Within r2SCAN+U, Zn2Mn2Nb2O9 (space group P-3c1) (at 300 K) is found to have a cubic forces at classical thermal displacements percent of harmonic of 17, a four phonon percent of heat carrying phonons scattering of 22 and a tunnelling percent of conductivity of 37. Valence-band holes in Ba8Bi4H2O (space group I4/mmm) was studied in r2SCAN + spin-orbit coupling (remark: The undoped crystal's own electrons and holes change the coefficient by 10 μV/K or more up to 10¹⁸ per cm³ at 600 K and up to 10¹⁹ at 900 K, and the second set's often at heavier doping and lower temperature too. Those values hang on the gap, and on giving electrons and holes the same relaxation time. r2SCAN usually makes a gap too narrow. HSE06 gives these bands a gap of 0.47 eV), where its Seebeck coefficient at 300 K (doping 1e+18 per cm³) equals 344 μV/K, its Seebeck coefficient at 300 K (doping 1e+19 per cm³) equals 161 μV/K and its Seebeck coefficient at 300 K (doping 1e+20 per cm³) equals 53 μV/K. MgFeCrO4 (space group P4122) was studied in r2SCAN+U and HSE06, where its electronic permittivity equals 4.19, its ionic permittivity equals 7.05, its refractive index equals 2.05, its birefringence equals 0.001, its reflectance below the gap equals 0.118 and its electronic polarisability equals 9.13 Å³ per formula unit. NiSiZr (space group Pnma) was studied in r2SCAN + spin-orbit coupling (remark: The undoped crystal's own electrons and holes change the coefficient by 10 μV/K or more up to 10²¹ per cm³ at 300 K, up to 10²¹ at 600 K and up to 10²¹ at 900 K, and the second set's often at heavier doping and lower temperature too. Those values, of which some even have their sign reversed, hang on the overlap, and on giving electrons and holes the same relaxation time. HSE06 gives these bands no gap), where its undoped Seebeck coefficient (c, 300 K) equals -80 μV/K, its undoped Seebeck coefficient (c, 600 K) equals -109 μV/K and its undoped Seebeck coefficient (c, 900 K) equals -109 μV/K.